Relaxed structures from a DFT study of the Ga vacancy at the Ga core of the 90° Shockley partial in GaSb (F-43m)

They can include metastable forms and reference structures, such as a clean host or a free molecule. Learned potentials proposed many of the starting structures, and made any amorphous part.

The defect in the dipole's cell (Ga287Sb288, charge -3), relaxed in r2SCAN:
575
Lattice="21.2393 -21.3152 0.0118 23.7565 21.3152 -0.032 0 0 17.3492" pbc="T T T"
Sb 22.116 -18.206 0.021
Ga 24.591 -17.312 0.016
Sb 24.495 -14.655 0.024
Sb 16.966 -14.637 0.016
Ga 19.478 -13.753 0.02
Ga 26.964 -13.714 0.02
Sb 11.878 -11.084 0.02
Sb 19.441 -11.088 0.013
Sb 26.925 -11.08 0.014
Ga 21.952 -10.208 0.014
Sb 29.449 -7.637 0.028
Sb 21.984 -7.549 0.01
Ga 24.493 -6.659 0.01
Ga 31.924 -6.726 0.021
Ga 9.301 -6.594 0.016
Ga 16.982 -6.634 0.001
Sb 31.965 -4.075 -0.002
Sb 24.612 -4.001 0.004
Sb 9.211 -3.929 0.018
Ga 4.152 -3.099 0.021
Ga 19.655 -3.102 0
Ga 27.124 -3.108 -0.007
Sb 20.011 -0.456 0
Ga 8.594 0.466 0.042
Ga 22.525 0.456 -0.012
Sb 22.855 3.104 -0.001
Sb 38.343 3.054 0.009
Sb 15.506 3.217 0.007
Ga 33.076 3.892 0.029
Ga 25.385 4.001 -0.005
Ga 40.836 4.013 -0.001
Ga 17.976 4.05 -0.001
Sb 10.66 6.63 0
Sb 33.098 6.596 0.002
Sb 18.056 6.681 0.016
Sb 25.505 6.662 -0.001
Ga 13.127 7.52 0.012
Ga 28.029 7.544 0
Ga 35.624 7.531 -0.008
Ga 20.54 7.565 0.004
Sb 13.125 10.151 -0.003
Sb 20.568 10.212 0.005
Sb 28.066 10.212 -0.003
Ga 15.605 11.027 0.021
Ga 23.059 11.104 -0.002
Ga 30.583 11.106 0.003
Sb 15.586 13.662 0.044
Sb 23.024 13.758 -0.002
Sb 30.557 13.778 -0.009
Ga 18.052 14.576 -0.016
Ga 25.515 14.656 -0.007
Sb 25.414 17.312 -0.008
Ga 20.406 18.183 -0.012
Ga 29.45 -10.307 0.053
Ga 34.467 -3.284 0.128
Sb 3.799 -0.445 0.104
Ga 1.272 0.455 0.068
Ga 14.96 0.643 0.279
Sb 34.99 -0.696 0.56
Ga 12.676 0.77 1.213
Sb 37.58 -0.657 1.942
Sb 13.222 -3.809 2.007
Ga 13.171 -6.504 2.098
Ga 15.858 -3.017 2.139
Sb 31.075 -0.494 2.087
Ga 26.271 0.448 2.112
Ga 14.165 4.06 2.12
Sb 18.376 -18.199 2.191
Ga 20.864 -17.299 2.189
Sb 20.747 -14.644 2.185
Sb 28.179 -14.647 2.164
Ga 15.649 -13.794 2.184
Ga 23.243 -13.762 2.186
Sb 30.667 -11.288 2.222
Sb 15.646 -11.1 2.173
Sb 23.2 -11.105 2.178
Ga 33.119 -10.343 2.183
Ga 18.173 -10.206 2.184
Ga 25.693 -10.21 2.186
Ga 10.623 -10.143 2.191
Sb 33.109 -7.71 2.168
Sb 25.718 -7.558 2.175
Sb 18.21 -7.532 2.186
Sb 10.637 -7.442 2.176
Ga 20.74 -6.658 2.18
Ga 28.221 -6.697 2.168
Sb 20.866 -3.995 2.182
Sb 28.311 -4.036 2.158
Sb 5.469 -3.944 2.199
Ga 37.997 -3.27 2.159
Ga 30.805 -3.157 2.167
Ga 23.393 -3.095 2.168
Ga 7.973 -2.963 2.237
Sb 16.404 -0.406 2.232
Sb 23.719 -0.445 2.163
Ga 18.897 0.45 2.199
Ga 42.509 0.461 2.175
Sb 34.277 2.993 2.249
Sb 4.572 3.09 2.173
Sb 11.747 3.06 2.185
Sb 19.142 3.106 2.17
Sb 26.64 3.097 2.154
Ga 36.923 3.85 2.164
Ga 7.004 4.028 2.155
Ga 21.639 4.002 2.17
Ga 29.216 3.953 2.157
Sb 29.3 6.636 2.16
Sb 36.878 6.568 2.156
Sb 14.316 6.684 2.206
Sb 21.765 6.66 2.17
Ga 16.806 7.523 2.188
Ga 31.844 7.509 2.186
Ga 24.266 7.559 2.168
Sb 16.841 10.159 2.187
Sb 24.309 10.221 2.169
Sb 31.871 10.209 2.169
Ga 19.314 11.077 2.176
Ga 26.815 11.122 2.165
Sb 19.279 13.726 2.173
Sb 26.795 13.787 2.165
Ga 21.755 14.632 2.167
Ga 29.304 14.703 2.165
Sb 21.646 17.285 2.161
Ga 24.115 18.195 2.156
Sb 23.778 20.854 2.171
Ga 35.585 -6.853 2.252
Sb 35.563 -4.224 2.312
Ga 5.087 0.462 2.253
Ga 9.488 7.325 2.275
Sb 7.684 -0.286 2.398
Ga 33.555 0.404 2.465
Sb 12.659 -0.293 3.785
Ga 12.074 -2.885 4.232
Sb 16.959 -14.657 4.349
Sb 19.442 -11.104 4.345
Sb 26.907 -11.137 4.345
Ga 29.406 -10.307 4.327
Ga 21.953 -10.221 4.345
Ga 14.391 -10.145 4.33
Sb 29.39 -7.666 4.331
Sb 21.989 -7.561 4.34
Sb 14.41 -7.447 4.299
Ga 31.881 -6.865 4.329
Ga 24.492 -6.661 4.338
Sb 31.88 -4.246 4.312
Sb 24.61 -4.006 4.33
Ga 19.624 -3.082 4.347
Ga 27.119 -3.121 4.323
Sb 27.405 -0.466 4.31
Sb 41.213 -0.474 4.275
Ga 29.916 0.399 4.279
Ga 38.627 0.424 4.264
Sb 15.411 3.126 4.281
Sb 22.868 3.105 4.334
Sb 38.301 3.081 4.324
Sb 8.42 3.529 4.276
Ga 17.904 3.978 4.332
Ga 25.399 4 4.326
Ga 40.822 3.993 4.318
Sb 18.038 6.632 4.347
Sb 25.521 6.668 4.33
Ga 20.523 7.535 4.338
Ga 35.626 7.512 4.335
Ga 28.046 7.562 4.324
Sb 20.559 10.189 4.34
Sb 28.094 10.239 4.327
Ga 23.047 11.095 4.337
Ga 30.616 11.157 4.33
Sb 23.01 13.751 4.337
Sb 30.628 13.85 4.324
Ga 18.025 14.584 4.348
Ga 25.501 14.648 4.329
Sb 25.384 17.303 4.326
Ga 20.385 18.187 4.323
Sb 22.109 -18.207 4.358
Ga 24.584 -17.31 4.351
Sb 24.479 -14.659 4.354
Ga 19.472 -13.768 4.35
Ga 26.968 -13.784 4.355
Sb 11.88 -11.096 4.352
Ga 16.96 -6.599 4.351
Ga 9.393 -6.469 4.351
Sb 39.184 -4.077 4.37
Sb 17.051 -3.928 4.354
Sb 9.424 -3.755 4.353
Ga 4.111 -3.102 4.351
Sb 3.748 -0.449 4.353
Sb 19.983 -0.436 4.421
Ga 1.231 0.454 4.351
Ga 15.14 0.464 4.378
Ga 22.529 0.453 4.365
Sb 30.439 3.04 4.352
Ga 33.053 3.894 4.427
Sb 33.089 6.595 4.382
Ga 13.021 7.439 4.383
Sb 13.081 10.098 4.352
Ga 15.581 10.965 4.363
Sb 15.58 13.603 4.389
Ga 34.304 -3.315 4.465
Sb 10.666 6.171 4.488
Ga 8.755 0.905 4.603
Sb 33.817 -0.716 4.871
Ga 11.061 0.946 5.486
Sb 11.695 3.569 6.141
Sb 31.228 -0.683 6.3
Ga 7.029 4.06 6.419
Sb 18.338 -18.212 6.529
Ga 20.837 -17.318 6.525
Sb 20.728 -14.658 6.525
Ga 23.227 -13.778 6.523
Ga 15.695 -13.745 6.518
Sb 30.643 -11.187 6.486
Sb 15.67 -11.069 6.495
Sb 23.186 -11.119 6.518
Ga 33.116 -10.295 6.516
Ga 10.626 -10.152 6.522
Ga 18.193 -10.197 6.512
Ga 25.679 -10.228 6.506
Sb 33.101 -7.667 6.521
Sb 25.697 -7.579 6.508
Sb 18.231 -7.533 6.502
Sb 10.638 -7.448 6.515
Ga 20.757 -6.658 6.508
Ga 28.198 -6.736 6.5
Ga 13.171 -6.525 6.488
Sb 28.259 -4.086 6.496
Sb 5.448 -3.963 6.505
Sb 20.883 -4.001 6.5
Sb 13.227 -3.828 6.46
Ga 30.746 -3.274 6.463
Ga 23.411 -3.103 6.503
Ga 37.926 -3.149 6.52
Ga 7.935 -2.966 6.477
Ga 15.822 -2.994 6.545
Sb 23.754 -0.454 6.514
Sb 37.616 -0.488 6.507
Sb 7.379 -0.334 6.532
Ga 42.438 0.44 6.48
Ga 4.874 0.464 6.543
Ga 26.267 0.459 6.497
Sb 4.582 3.117 6.502
Sb 19.123 3.09 6.5
Sb 26.625 3.108 6.502
Ga 14.262 4.029 6.473
Ga 21.635 3.987 6.5
Ga 29.18 3.993 6.492
Ga 37.026 3.976 6.533
Sb 14.374 6.672 6.513
Sb 21.761 6.65 6.506
Sb 29.287 6.664 6.501
Sb 36.943 6.652 6.503
Ga 9.445 7.474 6.462
Ga 16.848 7.538 6.524
Ga 24.267 7.547 6.5
Ga 31.824 7.546 6.527
Sb 16.851 10.17 6.532
Sb 24.309 10.21 6.501
Sb 31.864 10.234 6.506
Ga 19.325 11.081 6.508
Ga 26.815 11.109 6.497
Sb 19.286 13.727 6.511
Sb 26.79 13.774 6.493
Ga 21.755 14.653 6.5
Ga 29.296 14.688 6.487
Sb 21.645 17.308 6.5
Ga 24.117 18.212 6.493
Sb 23.77 20.871 6.487
Sb 28.167 -14.619 6.558
Ga 35.586 -6.824 6.554
Sb 35.543 -4.2 6.595
Ga 18.669 0.451 6.58
Sb 34.499 3.065 6.584
Sb 16.066 -0.338 6.718
Ga 35.114 0.465 6.803
Sb 11.119 -0.23 8.056
Ga 11.733 -2.868 8.49
Ga 30.123 0.423 8.547
Ga 10.695 4.138 8.523
Sb 14.446 -7.501 8.633
Sb 27.54 -0.471 8.609
Sb 30.471 3.076 8.634
Sb 8.26 3.167 8.606
Sb 22.109 -18.208 8.693
Ga 24.585 -17.313 8.68
Sb 24.472 -14.658 8.697
Sb 16.961 -14.647 8.694
Ga 19.471 -13.758 8.697
Ga 26.934 -13.721 8.695
Sb 11.881 -11.091 8.694
Sb 19.441 -11.093 8.688
Sb 26.903 -11.088 8.688
Ga 29.41 -10.278 8.653
Ga 14.404 -10.183 8.669
Ga 21.952 -10.212 8.687
Sb 21.986 -7.551 8.684
Sb 29.41 -7.632 8.668
Ga 31.89 -6.771 8.686
Ga 24.495 -6.661 8.681
Ga 9.325 -6.553 8.677
Ga 16.987 -6.638 8.673
Sb 31.907 -4.139 8.667
Sb 39.173 -4.054 8.681
Sb 17.11 -3.978 8.663
Sb 24.616 -4.001 8.678
Sb 9.238 -3.869 8.665
Ga 4.151 -3.087 8.688
Ga 19.663 -3.106 8.675
Ga 27.132 -3.116 8.67
Sb 20.016 -0.459 8.67
Sb 41.301 -0.464 8.686
Ga 38.758 0.365 8.748
Ga 1.244 0.451 8.707
Ga 8.632 0.508 8.692
Ga 22.533 0.453 8.663
Sb 38.324 3.036 8.691
Sb 22.86 3.103 8.672
Sb 15.495 3.225 8.669
Ga 33.075 3.9 8.716
Ga 17.979 4.049 8.662
Ga 25.391 4.001 8.673
Ga 40.813 4 8.679
Sb 33.097 6.6 8.683
Sb 18.076 6.683 8.693
Sb 25.512 6.664 8.674
Sb 10.633 6.753 8.696
Ga 35.63 7.52 8.675
Ga 13.133 7.553 8.663
Ga 20.557 7.566 8.68
Ga 28.036 7.551 8.675
Sb 13.127 10.179 8.669
Sb 20.575 10.215 8.677
Sb 28.076 10.223 8.671
Ga 15.611 11.045 8.696
Ga 23.062 11.112 8.668
Ga 30.594 11.123 8.679
Sb 15.58 13.677 8.722
Sb 23.025 13.767 8.664
Sb 30.577 13.803 8.663
Ga 18.034 14.617 8.671
Ga 25.517 14.664 8.661
Sb 25.414 17.321 8.655
Ga 20.38 18.195 8.668
Ga 34.373 -3.296 8.772
Sb 3.79 -0.434 8.758
Ga 14.953 0.662 9.007
Sb 34.808 -0.737 9.095
Ga 12.66 0.674 9.996
Sb 13.224 -3.815 10.64
Sb 11.876 3.167 10.664
Sb 28.181 -14.612 10.846
Sb 15.649 -11.102 10.847
Ga 33.132 -10.288 10.849
Sb 33.117 -7.666 10.844
Sb 10.636 -7.435 10.843
Ga 28.217 -6.701 10.841
Ga 13.172 -6.513 10.752
Sb 28.311 -4.042 10.841
Ga 30.807 -3.171 10.847
Ga 23.403 -3.096 10.846
Ga 15.859 -3.04 10.81
Sb 31.086 -0.51 10.804
Sb 37.417 -0.531 10.846
Sb 23.735 -0.447 10.835
Ga 26.294 0.438 10.793
Ga 42.528 0.457 10.833
Sb 4.597 3.112 10.837
Sb 19.143 3.103 10.836
Sb 26.646 3.093 10.831
Ga 21.643 4.001 10.84
Ga 29.219 3.956 10.835
Ga 7.037 4.066 10.772
Ga 14.287 4.149 10.808
Sb 29.302 6.639 10.836
Sb 36.884 6.559 10.841
Sb 21.772 6.658 10.847
Ga 24.271 7.561 10.843
Sb 24.311 10.223 10.84
Sb 31.872 10.209 10.845
Ga 19.329 11.097 10.845
Ga 26.815 11.124 10.837
Sb 19.287 13.744 10.839
Sb 26.795 13.788 10.833
Ga 21.763 14.642 10.834
Ga 29.303 14.701 10.836
Sb 21.653 17.291 10.825
Ga 24.12 18.198 10.821
Sb 23.793 20.856 10.827
Sb 18.371 -18.203 10.867
Ga 20.858 -17.302 10.863
Sb 20.742 -14.645 10.863
Ga 15.65 -13.795 10.864
Ga 23.235 -13.762 10.862
Sb 23.199 -11.105 10.855
Sb 30.626 -11.089 10.852
Ga 18.176 -10.208 10.859
Ga 25.688 -10.204 10.861
Ga 10.624 -10.141 10.861
Sb 25.714 -7.555 10.854
Sb 18.215 -7.534 10.859
Ga 35.586 -6.79 10.917
Ga 20.746 -6.66 10.856
Sb 35.578 -4.17 10.946
Sb 20.874 -3.997 10.857
Sb 5.468 -3.949 10.863
Ga 37.986 -3.111 10.854
Ga 7.975 -2.985 10.887
Sb 16.422 -0.43 10.907
Ga 18.911 0.448 10.87
Ga 5.105 0.473 10.905
Sb 34.3 2.981 10.916
Ga 36.949 3.838 10.862
Sb 14.353 6.758 10.86
Ga 31.847 7.507 10.868
Ga 9.405 7.609 10.851
Ga 16.848 7.559 10.859
Sb 16.857 10.191 10.862
Sb 7.707 -0.322 11.03
Ga 33.579 0.394 11.108
Sb 12.668 -0.368 12.524
Ga 12.086 -2.962 12.882
Ga 38.856 0.423 12.858
Ga 10.675 4.106 12.883
Sb 22.122 -18.204 13.029
Ga 24.601 -17.307 13.026
Sb 24.478 -14.656 13.031
Sb 16.972 -14.645 13.027
Ga 19.48 -13.757 13.03
Ga 26.957 -13.767 13.03
Sb 11.878 -11.093 13.026
Sb 19.449 -11.095 13.024
Sb 26.909 -11.121 13.025
Ga 29.393 -10.255 13.033
Ga 21.959 -10.215 13.025
Ga 14.39 -10.144 13
Sb 21.994 -7.556 13.02
Sb 29.392 -7.625 13.024
Sb 14.407 -7.445 12.966
Ga 31.889 -6.834 13.011
Ga 24.497 -6.655 13.021
Ga 16.959 -6.606 13.023
Ga 9.389 -6.476 13.025
Sb 31.903 -4.218 13.001
Sb 24.617 -4.002 13.013
Sb 39.213 -4.045 13.008
Sb 17.053 -3.937 13.027
Sb 9.415 -3.767 13.021
Ga 4.12 -3.105 13.02
Ga 19.626 -3.086 13.019
Ga 27.132 -3.134 13.016
Sb 27.415 -0.476 13
Sb 41.385 -0.463 13.014
Sb 3.775 -0.446 13.008
Ga 15.156 0.434 13.045
Ga 29.917 0.403 12.972
Ga 1.26 0.458 13.004
Ga 22.538 0.452 13.032
Sb 30.443 3.041 13.026
Sb 15.436 3.102 12.95
Sb 22.868 3.105 13.007
Sb 38.336 3.067 13.021
Sb 8.202 3.24 12.98
Ga 17.924 3.98 13.004
Ga 25.4 3.999 12.998
Ga 40.829 4.006 12.997
Sb 18.039 6.634 13.023
Sb 10.658 6.731 12.981
Sb 25.521 6.667 13.006
Ga 20.526 7.534 13.013
Ga 35.628 7.514 13.008
Ga 13.134 7.592 13.036
Ga 28.045 7.562 13
Sb 13.124 10.214 13.027
Sb 20.561 10.188 13.008
Sb 28.091 10.238 13.001
Ga 15.621 11.043 13.036
Ga 23.049 11.094 13.009
Ga 30.614 11.154 13.005
Sb 23.014 13.751 13.004
Sb 30.624 13.844 12.998
Ga 18.053 14.625 13.013
Ga 25.504 14.648 13
Sb 25.392 17.304 12.993
Ga 20.425 18.197 13.001
Ga 34.34 -3.308 13.12
Sb 19.997 -0.441 13.088
Ga 33.069 3.867 13.096
Sb 33.097 6.578 13.06
Sb 15.604 13.67 13.053
Ga 8.795 0.673 13.323
Sb 33.976 -0.704 13.532
Ga 11.067 0.65 14.343
Sb 31.296 -0.629 14.968
Sb 11.813 3.127 15.032
Sb 13.221 -3.847 15.143
Ga 30.775 -3.21 15.142
Sb 37.778 -0.478 15.089
Ga 14.301 3.983 15.144
Sb 18.362 -18.204 15.203
Ga 20.853 -17.308 15.201
Sb 20.743 -14.649 15.202
Sb 28.186 -14.617 15.212
Ga 23.24 -13.768 15.207
Ga 15.696 -13.736 15.189
Sb 15.668 -11.06 15.171
Sb 23.198 -11.11 15.198
Sb 30.644 -11.136 15.194
Ga 33.126 -10.263 15.212
Ga 10.622 -10.151 15.195
Ga 18.193 -10.193 15.187
Ga 25.689 -10.212 15.19
Sb 25.71 -7.564 15.191
Sb 33.118 -7.635 15.203
Sb 10.632 -7.451 15.194
Sb 18.228 -7.53 15.179
Ga 35.605 -6.797 15.233
Ga 20.754 -6.656 15.184
Ga 28.218 -6.729 15.21
Ga 13.171 -6.536 15.162
Sb 28.294 -4.076 15.193
Sb 5.432 -3.993 15.181
Sb 20.879 -3.999 15.177
Ga 23.407 -3.101 15.18
Ga 37.982 -3.146 15.17
Ga 7.926 -3.031 15.174
Ga 15.82 -3.006 15.217
Sb 23.746 -0.453 15.189
Ga 18.69 0.449 15.243
Ga 4.86 0.457 15.224
Ga 26.254 0.462 15.168
Ga 42.592 0.465 15.162
Sb 4.595 3.118 15.185
Sb 19.122 3.091 15.181
Sb 26.624 3.11 15.175
Ga 21.633 3.986 15.173
Ga 29.182 3.995 15.165
Ga 37.043 3.985 15.192
Ga 7.049 4.062 15.194
Sb 14.327 6.637 15.182
Sb 21.755 6.648 15.183
Sb 29.286 6.664 15.175
Sb 36.944 6.659 15.18
Ga 9.437 7.538 15.191
Ga 16.81 7.515 15.192
Ga 24.261 7.543 15.175
Ga 31.825 7.541 15.196
Sb 16.842 10.159 15.2
Sb 24.301 10.205 15.176
Sb 31.862 10.228 15.18
Ga 19.322 11.064 15.177
Ga 26.807 11.099 15.172
Sb 19.296 13.712 15.168
Sb 26.777 13.762 15.168
Ga 21.766 14.638 15.178
Ga 29.281 14.664 15.161
Sb 21.668 17.292 15.172
Ga 24.138 18.205 15.172
Sb 23.875 20.872 15.179
Sb 35.585 -4.169 15.264
Sb 7.342 -0.418 15.253
Sb 34.526 3.034 15.267
Sb 16.098 -0.352 15.378
Ga 35.321 0.46 15.477
Sb 11.066 -0.404 16.841
Ga 11.712 -2.979 17.212
Ga 30.094 0.419 17.176
Ga 14.401 -10.175 17.346
Sb 14.439 -7.493 17.318
Sb 39.209 -4.098 17.322
Sb 17.103 -3.974 17.344
Sb 27.513 -0.465 17.284
Sb 41.405 -0.464 17.329
Ga 38.908 0.417 17.269
Sb 8.27 3.136 17.336
Sb 30.468 3.069 17.306
Ga 10.753 3.994 17.298
